A (111) slab of zirconium iridium boride Zr2Ir6B [No. 225] (film 9.3 angstroms in thickness) was studied in HSEsol, where its calculated band gap Eg equals 0.0 eV.
Within DFT-HSE06, Ni substituting for Al (5-fold site) in Ca2MgZn4Al3 [C222] (1 in 9) is found to have a N(E) within ~0.4 eV of EF of 0.405 states/eV per atom.
Within DFT-PBEsol, a neutral Te vacancy (7-fold site) in Na2PtTe2 [Cmc21] (30-atom cell, from the pure elements) is found to have an E_f of 2.4 eV.
Within DFT-HSE06, a (100) slab of Zn4O3S [No. 121] (film 7.2 angstroms in thickness) is found to have a calculated Eg (direct) of 1.195 eV.